When C on Si's site next to N on O's site in α-quartz SiO2 (space group P3221) (charge 0, spin 1/2, about C1 symmetry, nucleus: O with 1 C at 1.39 Å and 1 Si at 1.64 Å, 2.29 Å from the atom with the most spin) is calculated with HSE06, the ¹⁷O Fermi contact term is -2.71 MHz, the ¹⁷O axial hyperfine parameter b with A∥ = a + 2b is -6.54 MHz, the CQ(¹⁷O) is -10.3 MHz, the quadrupole asymmetry parameter is 0.20, the site spin magnetisation (Voronoi-cell integration) is 0.032 electrons and the atomic s spin population ρs (PAW sphere) is 0.001 electrons.
When a vacancy–vacancy defect pair (v_{O}–v_{O}) in monoclinic hafnium dioxide (space group P21/c) (charge -3, spin 1/2, on the O site with 4 Hf at a mean 2.20 Å and the O site with 4 Hf at a mean 2.20 Å, about Ci symmetry, nucleus: O with 3 Hf at 1.99 to 2.38 Å, 4.67 Å from the atom with the most spin, mean of 2 alike) is calculated with DD-PBE0 on HSE06 geometries, the ¹⁷O Fermi contact term is -4.36 MHz, the ¹⁷O axial hyperfine parameter b with A∥ = a + 2b is -0.46 MHz, the CQ(¹⁷O) is -0.54 MHz and the site spin magnetisation (Voronoi-cell integration) is 0.003 electrons.
When a vacancy–vacancy defect pair (v_{O}–v_{O}) in α-aluminium oxide (space group R-3c) (charge -1, spin 1/2, about Ci symmetry, nucleus: O with 4 Al at 1.85 to 2.01 Å, 3.2 Å from the atom with the most spin, mean of 2 alike) is calculated with HSE06, the ¹⁷O Fermi contact term is -30.7 MHz, the ¹⁷O axial hyperfine parameter b with A∥ = a + 2b is -3.29 MHz, the CQ(¹⁷O) is 2.46 MHz, the quadrupole asymmetry parameter is 0.53, the site spin magnetisation (Voronoi-cell integration) is 0.028 electrons and the atomic s spin population ρs (PAW sphere) is 0.003 electrons.
We ran HSE06 on Cr on Ga's site in InGaZnO4 (space group P2/m) (Ga and Zn ordered in rows, charge +1, spin 1, about Cs symmetry, nucleus: O with 1 Cr at 1.81 Å, 1 Ga at 1.95 Å and 1 Zn at 2.06 Å, 1.81 Å from the atom with the most spin, mean of 2 alike) and found that its ¹⁷O Fermi contact term is 2.02 MHz, its ¹⁷O axial hyperfine parameter b with A∥ = a + 2b is -5.37 MHz, its CQ(¹⁷O) is 6.15 MHz, its quadrupole asymmetry parameter is 0.28, its site spin magnetisation (Voronoi-cell integration) is 0.008 electrons and its atomic s spin population ρs (PAW sphere) is -0.001 electrons.
We ran DD-PBE0 on HSE06 geometries on a vacancy of Hf next to a vacancy of O in HfZrO4 (space group Pc) (polar orthorhombic phase, Hf and Zr in alternate (001) planes, charge -1, spin 1/2, on the O site with 2 Hf and 1 Zr at a mean 2.11 Å, about C1 symmetry, nucleus: O with 2 Hf at 2.06 to 2.13 Å, 1 O at 2.22 Å and 1 Zr at 2.23 Å, 2.22 Å from the atom with the most spin) (remark: this charge is never the stable one) and found that its ¹⁷O Fermi contact term is -53.2 MHz, its ¹⁷O axial hyperfine parameter b with A∥ = a + 2b is -49.3 MHz, its CQ(¹⁷O) is -4.22 MHz and its site spin magnetisation (Voronoi-cell integration) is 0.300 electrons.
When a C interstitial in monoclinic zirconium oxide (charge -1, spin 1/2, about C1 symmetry, nucleus: O with 3 Zr at 2.04 to 2.16 Å, 2.67 Å from the atom with the most spin) is calculated with HSE06 (remark: this charge is never the stable one), the ¹⁷O Fermi contact term is -12.5 MHz, the ¹⁷O axial hyperfine parameter b with A∥ = a + 2b is -5.17 MHz, the CQ(¹⁷O) is 0.89 MHz, the quadrupole asymmetry parameter is 0.83, the site spin magnetisation (Voronoi-cell integration) is 0.033 electrons and the atomic s spin population ρs (PAW sphere) is 0.002 electrons.
When a H–H defect pair (H_{i}–H_{i}) in hexagonal lanthanum(III) oxide (space group P-3m1) (charge -1, spin 1/2, about C2 symmetry, nucleus: O with 4 La at 2.35 to 2.47 Å and 1 H at 2.46 Å, 2.46 Å from the atom with the most spin, mean of 2 alike) is calculated with DD-PBE0 on HSE06 geometries (remark: this charge is never the stable one), the ¹⁷O Fermi contact term is -12.0 MHz, the ¹⁷O axial hyperfine parameter b with A∥ = a + 2b is -9.97 MHz, the CQ(¹⁷O) is 0.44 MHz and the site spin magnetisation (Voronoi-cell integration) is 0.056 electrons.
When S on O's site in bixbyite In2O3 (space group Ia-3) (charge +1, spin 1/2, about C1 symmetry, nucleus: O with 4 In at 2.23 to 2.34 Å and 1 S at 2.38 Å, 2.38 Å from the atom with the most spin) is calculated with HSE06 (remark: this charge is never the stable one), the ¹⁷O Fermi contact term is -94.9 MHz, the ¹⁷O axial hyperfine parameter b with A∥ = a + 2b is -64.7 MHz, the CQ(¹⁷O) is -5.77 MHz, the quadrupole asymmetry parameter is 0.05, the site spin magnetisation (Voronoi-cell integration) is 0.400 electrons and the atomic s spin population ρs (PAW sphere) is 0.014 electrons.